{"compound": "Al4PAs2Sb", "space_group": "Pmm2, No. 25", "method": "GGA-PBEsol", "longitudinal speed of sound in a polycrystal [km/s]": 5.774, "transverse speed of sound in a polycrystal [km/s]": 3.235, "elastic Debye temperature [K]": 373.1}
{"compound": "ordered AcZn0.5Hg0.5", "space_group": "Fm-3m, No. 225", "method": "PET-OMat-S (machine-learned potential)", "longitudinal speed of sound in a polycrystal [km/s]": 2.533, "transverse speed of sound in a polycrystal [km/s]": 1.255, "elastic Debye temperature [K]": 132.5}
{"compound": "KMnH3", "space_group": "Pm-3m", "method": "PET-OMat-S (machine-learned potential)", "longitudinal speed of sound in a polycrystal [km/s]": 5.331, "transverse speed of sound in a polycrystal [km/s]": 3.452, "elastic Debye temperature [K]": 493.0}
{"compound": "ordered Ge0.5Sn0.5", "space_group": "Fm-3m, No. 225", "method": "CHGNet 0.3.0 (machine-learned potential)", "longitudinal speed of sound in a polycrystal [km/s]": 3.413, "transverse speed of sound in a polycrystal [km/s]": 1.337, "elastic Debye temperature [K]": 153.8}
{"compound": "rock-salt CrN", "space_group": "Fm-3m", "method": "MACE-MPA-0 (machine-learned potential)", "remark": "not the ground state", "longitudinal speed of sound in a polycrystal [km/s]": 5.558, "transverse speed of sound in a polycrystal [km/s]": 2.436, "elastic Debye temperature [K]": 398.8}
{"compound": "RuMoSi", "space_group": "F-43m, No. 216", "method": "SevenNet-l3i5 (machine-learned potential)", "longitudinal speed of sound in a polycrystal [km/s]": 5.506, "transverse speed of sound in a polycrystal [km/s]": 1.690, "elastic Debye temperature [K]": 227.1}
{"compound": "Al3PAs2", "space_group": "Cm, No. 8", "method": "PET-OMAD-S (machine-learned potential)", "longitudinal speed of sound in a polycrystal [km/s]": 6.098, "transverse speed of sound in a polycrystal [km/s]": 3.382, "elastic Debye temperature [K]": 400.0}
{"compound": "Ti2MgSrO6", "space_group": "Fm-3m, No. 225", "method": "rigid-ion Morse (force field)", "longitudinal speed of sound in a polycrystal [km/s]": 8.360, "transverse speed of sound in a polycrystal [km/s]": 4.793, "elastic Debye temperature [K]": 700.2}
{"compound": "MgS", "space_group": "F-43m, No. 216", "method": "PET-OMat-S (machine-learned potential)", "longitudinal speed of sound in a polycrystal [km/s]": 6.340, "transverse speed of sound in a polycrystal [km/s]": 3.111, "elastic Debye temperature [K]": 365.2}
{"compound": "hcp Ag", "system": "started as hcp", "method": "SCC-DFTB (tight binding)", "longitudinal speed of sound in a polycrystal [km/s]": 3.752, "transverse speed of sound in a polycrystal [km/s]": 1.395, "elastic Debye temperature [K]": 175.8, "experimental value": "Ag (Fm-3m): transverse speed of sound 1610 m/s (298 K); Ag (fcc): longitudinal speed of sound 3650 m/s (mode not stated in source); Ag (fcc, Fm-3m): Debye temperature 215 K"}
{"compound": "A15 Ta3Ge", "method": "PET-OMat-S (machine-learned potential)", "longitudinal speed of sound in a polycrystal [km/s]": 4.284, "transverse speed of sound in a polycrystal [km/s]": 2.134, "elastic Debye temperature [K]": 275.1}
{"compound": "Ga3Li", "space_group": "Pm-3m, No. 221", "system": "on the lattice of LuGa3", "method": "MACE-MPA-0 (machine-learned potential)", "longitudinal speed of sound in a polycrystal [km/s]": 2.907, "transverse speed of sound in a polycrystal [km/s]": 1.450, "elastic Debye temperature [K]": 182.7}
{"compound": "ReMgSrBaO6", "space_group": "F-43m, No. 216", "method": "PET-OMat-S (machine-learned potential)", "longitudinal speed of sound in a polycrystal [km/s]": 5.725, "transverse speed of sound in a polycrystal [km/s]": 3.200, "elastic Debye temperature [K]": 448.8}
{"compound": "rock-salt CsCl", "space_group": "Fm-3m", "method": "PET-OMat-S (machine-learned potential)", "longitudinal speed of sound in a polycrystal [km/s]": 2.582, "transverse speed of sound in a polycrystal [km/s]": 1.396, "elastic Debye temperature [K]": 131.0, "experimental value": "CsCl (CsCl type, Pm-3m): longitudinal speed of sound 2.809 km/s (298 K, Hill average from single-crystal constants, ultrasonic pulse), transverse speed of sound 1.576 km/s (293 K, Hill average from single-crystal constants, ultrasonic pulse), Debye temperature 160.5 K (298 K, from elastic constants, Hill average from single-crystal constants)"}
{"compound": "rocksalt ScSb", "method": "MACE-MPA-0 (machine-learned potential)", "longitudinal speed of sound in a polycrystal [km/s]": 4.704, "transverse speed of sound in a polycrystal [km/s]": 2.731, "elastic Debye temperature [K]": 306.3}
{"compound": "half-Heusler PtHfGe", "space_group": "F-43m, No. 216", "method": "PET-MAD-S 1.6 (machine-learned potential)", "longitudinal speed of sound in a polycrystal [km/s]": 4.204, "transverse speed of sound in a polycrystal [km/s]": 2.062, "elastic Debye temperature [K]": 257.8}